{"compound": "gas-phase SnF4(OH2) fragmentation yielding SnF4 and H2O", "method": "r2SCAN-D4//ωB97X-D3(BJ)", "remark": "not checked against measurements", "BDE at 0 K [eV]": 0.76}
{"compound": "gas-phase reaction BMe2(Me-amd) → BMe2 + Me-amd", "system": "Me-amd: N,N'-dimethylacetamidinato", "method": "CCSD(T)//PBE0-D3(BJ)", "remark": "not checked against measurements; the program warned about an electronic state", "BDE_298 [kJ/mol]": 518.1}
{"compound": "a free-standing (101) film of 8 cation layers cut from polar orthorhombic (Pca21) ZrO2", "system": "polar axis c, with 1 × (NH2⁻ added on the positive face and H⁺ added on the negative face) per 37 Å² cell", "method": "r2SCAN+rVV10", "remark": "not checked against measurements", "cation layer 1 effective coordination number (layers numbered from the +P face)": 5.3, "cation layer 2 effective coordination number (layers numbered from the +P face)": 6.4, "cation layer 3 effective coordination number (layers numbered from the +P face)": 6.8, "cation layer 4 effective coordination number (layers numbered from the +P face)": 6.7, "cation layer 5 effective coordination number (layers numbered from the +P face)": 6.7, "cation layer 6 effective coordination number (layers numbered from the +P face)": 6.8}
{"compound": "gas-phase electron-impact dissociative ionization Ir(CO)(N2) + e⁻ → CO⁺ + Ir(N2) + 2e⁻", "method": "ωB97M-V//ωB97X-D3(BJ)", "remark": "not checked against measurements", "0 K thermochemical threshold energy [eV]": 16.95}
{"compound": "free pair of neutral palladium and hafnium atoms", "system": "lowest electronic state found, relative to the separated-atom limit", "method": "scalar-relativistic MP2", "remark": "not checked against measurements", "pair potential V(r) at r = 0.9 Å [eV]": 370.2, "pair potential V(r) at r = 1 Å [eV]": 220.4}
{"compound": "*PF3 → *PF2 + *F on CoSi2(111) (Si-terminated)", "method": "RPBE//rev-vdW-DF2", "forward activation barrier from the adsorbed reactant [eV]": 1.04, "saddle-point energy with respect to the gaseous reactant [eV]": 0.39}
{"compound": "InGaZnO4 with an amorphous structure", "system": "O atom (neighbours Ga at 1.82 Å (which has 4 O), Zn at 1.98 Å (5 O), In at 2.26 Å (6 O), Zn at 2.29 Å (4 O); 3.9 Å from the defect) at interstitial H (charge -1; as H on metal; nearest metals Ga at 1.6 Å, Zn at 1.8 Å, Zn at 2.9 Å, Ga at 3.1 Å and Zn at 3.5 Å)", "method": "HSE06 on r2SCAN geometries", "remark": "such values missed their lab check; a learned potential made the glass; usually not the lowest form at this charge; includes a lasting rearrangement of the glass; the sign means little, as η is near 1", "C_Q(¹⁷O) [MHz]": -3.51, "asymmetry ηQ of the quadrupole coupling tensor": 0.93}
{"compound": "asymmetric 26.5° grain boundary (7 -12 4)/(-13 -6 2) (Σ19) in bcc Mo", "method": "DFT (r2SCAN)", "remark": "not checked against measurements", "interfacial energy of the grain boundary [J/m^2]": 1.57}
{"compound": "cyclo[CH(SiCl)CHCHCHCH](a) → cyclo[CH(Si)CHCHCHCH](a) + Cl(a) step on a NiSi2(111) slab with Si termination", "method": "r2SCAN+rVV10//rev-vdW-DF2", "remark": "not checked against measurements", "reaction energy with each species adsorbed separately [eV]": -0.07}
{"compound": "clean, 2×1-reconstructed (001) face of silicon", "system": "band of the wag of SiH2 bonded to C and Ge (mixed with the rock of CH3 bonded to Si; one mode per cell) at the reacting site after the step SiH3CH3(g) → SiH2CH3* + H* (at the two atoms of one dimer (bare Si and bare Ge)), cell area 2.4 nm²", "method": "r2SCAN+rVV10", "remark": "not checked against measurements; this method's intensities are noisy on Si and Ge, and weak ones by twofold or more; the product may have lower forms", "IR intensity per cell from the dynamic dipole normal to the surface [km/mol]": 6.8}
{"compound": "diamond-cubic Ge", "space_group": "Fd-3m", "system": "interstitial Co", "method": "DFT (r2SCAN)", "Bader charge on Co for defect charge state q = +1 [e]": 0.37, "Bader charge on Co for defect charge state q = 0 [e]": 0.09}
{"compound": "amorphous-phase AlN", "system": "reaction Al-N + HBr → Al-Br + H-N of one molecule with one Al-N bond, at one 2.06 Å bond picked as typical, with the attacked Al bonded to 4 N, and the leaving N to 5 Al at angles of 90°, 96°, 110° and 154° to the bond, in the product", "method": "r2SCAN+rVV10", "remark": "a learned potential made the glass; other bonds change too; the molecule falls apart with no barrier; the attacked bond doesn't fully break", "distance of the departing nitrogen atom from the attacked aluminum atom [angstrom]": 2.04, "separation between the Al under attack and the incoming molecule's Br [angstrom]": 2.95, "r(Br_mol···H_transferred) [angstrom]": 2.11, "interatomic distance between the departing N and the migrating H [angstrom]": 1.03}
{"compound": "wurtzite GaN", "system": "F(i) center, charge -1, atom: F with 6 Ga at 1.98 to 2.56 Å and 6 N at 2.31 to 2.43 Å, part of the defect", "method": "r2SCAN ΔSCF", "remark": "such values missed their lab check, which had only other elements", "F 1s XPS chemical shift vs. F on the N site (q = +2) [eV]": -3.53, "initial-state term of ΔEB(F 1s) (reference: F on the N site, defect charge +2) [eV]": -4.13, "final-state relaxation contribution to the F 1s BE shift (reference: F on the N sublattice at charge +2) [eV]": 0.60}
{"compound": "supported Rh_3 cluster on NH2- and NH-covered β-Si3N4(10-10) (4.5 and 4.5 per nm², respectively)", "system": "lowest-energy geometry found, no chemical reaction with the support", "method": "rev-vdW-DF2", "remark": "the same calculation in r2SCAN+rVV10 missed its lab check; may include a change of the surface itself; the flat form isn't level", "energy per atom relative to the bulk metal [eV]": 2.82, "binding energy per atom relative to free atoms (positive = bound) [eV]": 3.29}
{"compound": "substrate-free HfO2 film 8 cation layers thick, cut parallel to the (100) plane of the non-polar Pbcn crystal", "system": "indices based on a 4.9 × 5.7 × 5.2 Å unit cell, bare surfaces", "method": "r2SCAN+rVV10", "remark": "this method missed its lab check", "cation interlayer relaxation Δd_1,2 vs. bulk (counted from the surface inward, top and bottom averaged) [%]": -0.6, "cation interlayer relaxation Δd_2,3 vs. bulk (counted from the surface inward, top and bottom averaged) [%]": 0.3, "cation interlayer relaxation Δd_3,4 vs. bulk (counted from the surface inward, top and bottom averaged) [%]": 0.1, "cation interlayer relaxation Δd_4,5 vs. bulk (counted from the surface inward, top and bottom averaged) [%]": 0.2}
{"compound": "reaction Ti(CH3CH(CH3)O)2(NH3)* → Ti(CH3CH(CH3)O)2* + NH3* on N/Ti-terminated TiN(100)", "method": "r2SCAN+rVV10//rev-vdW-DF2", "remark": "this method puts whole depositions too far uphill", "reaction energy with each species adsorbed separately [eV]": -0.02}